Computed values

formula  space group  method  result
Ga5AlSn  #123  DFT (r2SCAN)  mean Bader charge (Ga) -0.16 e; mean Bader charge (Al) 0.72 e; mean Bader charge (Sn) 0.07 e
Fe2Ni5Rh4  #12  DFT (r2SCAN)  mean Bader charge (Fe) 0.60 e; mean Bader charge (Ni) 0.02 e; mean Bader charge (Rh) -0.32 e
TiTaNi3  C2/m  DFT (r2SCAN)  states at the Fermi level per eV per atom of its element (Ti 3d) 0.64; states at the Fermi level per eV per atom of its element (Ta 5d) 0.57; states at the Fermi level per eV per atom of its element (Ni 3d) 0.33
CdZn3S4  P-43m  DFT (r2SCAN)  mean electron mass 0.20 m_e
Zr3CSb  #63  DFT (r2SCAN)  states at the Fermi level 0.45 per eV per atom
C13H14BN3O  P1  r2SCAN+rVV10  elastic constant (C45) 0.6 GPa; elastic constant (C46) -2.3 GPa; elastic constant (C56) -0.5 GPa
Rb3GaBi2  #72  hybrid DFT (HSE06)  calculated band gap 0.45 eV
Ba3CaPt2  C2/m  r2SCAN+rVV10  mean Bader basin volume (Ba) 41.1 Å³; mean Bader basin volume (Ca) 31.7 Å³; mean Bader basin volume (Pt) 45.2 Å³
Mg2CoF6  #146  r2SCAN+U  elastic constant (C15) 1.5 GPa
Sc5Sb2Te2  Cmce  DFT (r2SCAN)  field gradient Vzz (Sb) 5.28 ×10²¹ V/m²; field gradient's asymmetry (Sb) 0.54; quadrupole coupling size (Sb) 69.4 MHz; highest NQR line (Sb) 19.8 MHz; field gradient Vzz (Te) 2.19 ×10²¹ V/m²; field gradient's asymmetry (Te) 0.68
Ba3Hf2MoO9  #12  r2SCAN+U  largest spin moment within a sphere 1.09 μB
ScRh2P2  I4/mmm  DFT (r2SCAN)  nearest neighbours (P–P) 2.13 Å; nearest neighbours (Rh–P) 2.36 Å; nearest neighbours (Sc–P) 2.96 Å
Rb2SrCl6  #12  r2SCAN+rVV10  field gradient Vzz (Rb) -1.72 ×10²¹ V/m²; field gradient's asymmetry (Rb) 0.85; quadrupole coupling size (Rb) 5.55 MHz; highest NQR line (Rb) 3.09 MHz; field gradient Vzz (Sr) -6.06 ×10²¹ V/m²; field gradient's asymmetry (Sr) 0.80
LaTi4Se8  #166  DFT (r2SCAN)  states at the Fermi level 0.53 per eV per atom
Mg2Pt3Al9  #63  DFT (r2SCAN)  energy of formation -0.63 eV/atom
Hf2ZnSi  #11  DFT (r2SCAN)  electrons per atom (filled shells, Hf 5d) 3.3; band centre from the Fermi level (filled shells, Hf 5d) -1.94 eV; electrons per atom (filled shells, Zn 3d) 9.9; band centre from the Fermi level (filled shells, Zn 3d) -7.50 eV; electrons per atom (filled shells, Si 3p) 3.3; band centre from the Fermi level (filled shells, Si 3p) -3.19 eV